low-cristobalite SiO2 (101) facet terminated by single silanols at 4.9/nm², C atom (bonded to 3 H and Al) of intact adsorbed AlMe, adsorbate coverage of 0.61 per nm²
functional: PBEsol ΔSCF on r2SCAN+rVV10 geometries
remark: its lab check passed, but had no case like this
C 1s binding energy (referenced to the vacuum level of the adsorbate-free surface, calibrated to one measured line): 288.47 eV